wurtzite-type AlN containing Si at 6.25% of cation sites and charge-balancing cation vacancies at 2.08% of cation sites, (0001) film at +2% biaxial strain, one quasi-random Al44Si3N48 cell, lowest unconstrained path found for polarization reversal in 48 formula units by HSE06 on r2SCAN+rVV10 geometries (remark: not checked against measurements) => switching barrier 63.8 meV per formula unit
Ce-substituted Pca2₁ Hf0.5Zr0.5O2, 12.5% of cation sites, (001) film at -2% biaxial strain, one quasi-random Hf14Zr14Ce4O64 cell, lowest unconstrained path found for polarization reversal in 32 formula units by PBEsol (remark: not checked against measurements) => switching barrier 27.0 meV per formula unit
Sr-doped, O-deficient Pca2_1 HfO2 with Sr on 3.12% of cation sites and O vacancies on 1.56% (charge-compensating) plus 3.12% (uncompensated) of the O sites, stress-free, one quasi-random Hf31SrO61 cell, uniform polarization reversal with the polar and spacer layers swapping roles by r2SCAN+rVV10 (remark: not checked against measurements) => switching barrier 75.0 meV per formula unit, energy of the reversed state relative to the start, with the dopants left in place 35.0 meV per formula unit, spontaneous polarization (half the charge switched along c) 48.1 μC/cm²
vacancy-compensated Lu-doped Pca2₁ Hf0.5Zr0.5O2, Lu on 6.25% of cation sites and vacancies on 1.56% of O sites, (111) film at +2% biaxial strain, one quasi-random Hf15Zr15Lu2O63 cell, uniform polarization reversal through the tetragonal structure by r2SCAN+rVV10 (remark: not checked against measurements) => switching barrier 31.7 meV per formula unit, energy of the reversed state relative to the start, with the dopants left in place 7.0 meV per formula unit, spontaneous polarization (half the charge switched along c) 44.0 μC/cm², spontaneous polarization (normal to the film) 25.0 μC/cm²
wurtzite GaN with In on 16.7% of the cation sites, (0001) film at +2% biaxial strain, one quasi-random Ga40In8N48 cell, uniform polarization reversal through the layered hexagonal structure by LDA (remark: not checked against measurements) => switching barrier 458.4 meV per formula unit, energy of the reversed state relative to the start, with the dopants left in place 0.1 meV per formula unit, spontaneous polarization (half the charge switched along c) 123.5 μC/cm²
vacancy-compensated Ho-doped Pca2₁ Hf0.5Zr0.5O2, Ho on 6.25% of cation sites and vacancies on 1.56% of O sites, stress-free, one quasi-random Hf15Zr15Ho2O63 cell, lowest unconstrained path found for polarization reversal in 32 formula units by PBEsol (remark: not checked against measurements) => switching barrier 38.5 meV per formula unit
Ca-substituted wurtzite ZnO (25% cation-site substitution), (0001) film at +1% biaxial strain, one quasi-random Zn36Ca12O48 cell, uniform polarization reversal through the layered hexagonal structure by HSE06 on r2SCAN+rVV10 geometries (remark: not checked against measurements) => switching barrier 157.3 meV per formula unit
wurtzite AlN alloyed with Ca and Zr at 16.7% and 16.7% of the cation sites, respectively, (0001) film at +3% biaxial strain, one quasi-random Al32Ca8Zr8N48 cell, uniform polarization reversal through the layered hexagonal structure by HSE06 on r2SCAN+rVV10 geometries (remark: not checked against measurements) => switching barrier 151.7 meV per formula unit
wz-AlN containing Mg and Zr at overall cation-site fractions of 12.5% and 12.5%, with the dopants arranged in unbroken columns along [0001], stress-free, Al36Mg6Zr6N48 cell, uniform polarization reversal through the layered hexagonal structure by r²SCAN (remark: not checked against measurements) => switching barrier 163.2 meV per formula unit, energy of the reversed state relative to the start, with the dopants left in place 4.2 meV per formula unit, spontaneous polarization (half the charge switched along c) 115.2 μC/cm²
wurtzite AlN alloyed with Sr and Zr at 4.17% and 4.17% of the cation sites, respectively, stress-free, one quasi-random Al44Sr2Zr2N48 cell, lowest unconstrained path found for polarization reversal in 48 formula units by HSE06 on r2SCAN+rVV10 geometries (remark: not checked against measurements) => switching barrier 74.3 meV per formula unit
HfO2:(Mg,Mo) in the polar Pca2₁ phase, on 3.12% and 3.12% of cation sites respectively, stress-free, one quasi-random Hf30MgMoO64 cell, uniform polarization reversal through the tetragonal structure by LDA (remark: not checked against measurements) => switching barrier 61.7 meV per formula unit, energy of the reversed state relative to the start, with the dopants left in place -0.8 meV per formula unit, spontaneous polarization (half the charge switched along c) 56.6 μC/cm²
HfO2:(La,P) in the polar Pca2₁ phase, on 6.25% and 6.25% of cation sites respectively, stress-free, one quasi-random Hf28La2P2O64 cell, lowest unconstrained path found for polarization reversal in 32 formula units by LDA (remark: not checked against measurements; the polar phase is strongly distorted) => switching barrier 13.4 meV per formula unit
Hf0.5Zr0.5O2, polar orthorhombic phase (Pca21), (011) film at +1% biaxial strain, one quasi-random Hf16Zr16O64 cell, uniform polarization reversal with oxygen crossing the cation planes, through Pbcm by r²SCAN (remark: not checked against measurements) => switching barrier 162.9 meV per formula unit, spontaneous polarization (half the charge switched along c) 70.2 μC/cm²
vacancy-compensated Lu-doped Pca2₁ HfO2, Lu on 6.25% of cation sites and vacancies on 1.56% of O sites, (001) film at 0% biaxial strain, one quasi-random Hf30Lu2O63 cell, uniform polarization reversal through the tetragonal structure by LDA (remark: not checked against measurements) => switching barrier 63.7 meV per formula unit, energy of the reversed state relative to the start, with the dopants left in place 10.6 meV per formula unit, spontaneous polarization (half the charge switched along c) 52.3 μC/cm²
wurtzite AlN alloyed with B and La at 4.17% and 4.17% of the cation sites, respectively, stress-free, one quasi-random Al44B2La2N48 cell, uniform polarization reversal through the layered hexagonal structure by r²SCAN (remark: not checked against measurements) => switching barrier 306.6 meV per formula unit, energy of the reversed state relative to the start, with the dopants left in place -10.8 meV per formula unit, spontaneous polarization (half the charge switched along c) 133.8 μC/cm²
wurtzite AlN alloyed with Mg and Ge at 16.7% and 16.7% of the cation sites, respectively, stress-free, one quasi-random Al32Mg8Ge8N48 cell, lowest unconstrained path found for polarization reversal in 48 formula units by LDA (remark: not checked against measurements) => switching barrier 82.4 meV per formula unit
wurtzite ZnS with Cd on 25% of the cation sites, stress-free, one quasi-random Zn36Cd12S48 cell, lowest unconstrained path found for polarization reversal in 48 formula units by HSE06 on r2SCAN+rVV10 geometries (remark: not checked against measurements) => switching barrier 68.3 meV per formula unit
Y:HfO2 (polar Pca2_1, 12.5% cation substitution, dopants clustered on adjacent sites, compensating vacancies on 3.12% of O sites), stress-free, Hf28Y4O62 cell, uniform polarization reversal with oxygen crossing the cation planes, through Pbcm by r²SCAN (remark: not checked against measurements) => switching barrier 188.7 meV per formula unit, energy of the reversed state relative to the start, with the dopants left in place 13.0 meV per formula unit, spontaneous polarization (half the charge switched along c) 71.4 μC/cm²
polar orthorhombic (Pca21) Hf0.5Zr0.5O2 with N on 3.12% of the anion sites and compensating vacancies on 1.56% of the O sites, (001) film at 0% biaxial strain, one quasi-random Hf16Zr16O61N2 cell, uniform polarization reversal with the polar and spacer layers swapping roles by r²SCAN (remark: not checked against measurements) => switching barrier 63.9 meV per formula unit, energy of the reversed state relative to the start, with the dopants left in place 33.4 meV per formula unit, spontaneous polarization (half the charge switched along c) 49.7 μC/cm²
vacancy-compensated Ca-doped Pca2₁ HfO2, Ca on 6.25% of cation sites and vacancies on 3.12% of O sites, (111) film at 0% biaxial strain, one quasi-random Hf30Ca2O62 cell, lowest unconstrained path found for polarization reversal in 32 formula units by LDA (remark: not checked against measurements) => switching barrier 27.7 meV per formula unit
Cr-substituted wurtzite GaN (16.7% cation-site substitution), stress-free, one quasi-random Ga40Cr8N48 cell, uniform polarization reversal through the layered hexagonal structure by HSE06 on r2SCAN+rVV10 geometries (remark: not checked against measurements) => switching barrier 327.1 meV per formula unit
vacancy-compensated Be-doped Pca2₁ ZrO2, Be on 3.12% of cation sites and vacancies on 1.56% of O sites, (111) film at -2% biaxial strain, one quasi-random Zr31BeO63 cell, uniform polarization reversal with oxygen crossing the cation planes, through Pbcm by HSE06 on r2SCAN+rVV10 geometries (remark: not checked against measurements) => switching barrier 147.5 meV per formula unit
wurtzite AlN alloyed with Mg and Ti at 8.33% and 8.33% of the cation sites, respectively, (0001) film at -1% biaxial strain, one quasi-random Al40Mg4Ti4N48 cell, lowest unconstrained path found for polarization reversal in 48 formula units by r2SCAN+rVV10 (remark: not checked against measurements) => switching barrier 83.5 meV per formula unit
wurtzite AlN alloyed with Zn and Zr at 16.7% and 16.7% of the cation sites, respectively, (0001) film at -3% biaxial strain, one quasi-random Al32Zn8Zr8N48 cell, lowest unconstrained path found for polarization reversal in 48 formula units by r2SCAN+rVV10 (remark: not checked against measurements) => switching barrier 64.0 meV per formula unit